Compound, Space group, Functional, Remark, "Theoretical E_CBM − E_VBM over the mesh k-points only (may exceed the true E_g, taken as 0 if below 0.1 eV) [eV]"
Dy₃Ir₂Ni₃, "P6₃/mmc, hexagonal", PBE, 4f levels left out, 0.00
SrCa₂V₂O₈, "R3̄m, rhombohedral", r2SCAN, -, 3.60
EuGa₂Se₄, "Cccm, orthorhombic", PBE+U, -, 1.41
Gd₄Ir₃Ge₈, "Pmm2, orthorhombic", PBE+U, -, 0.00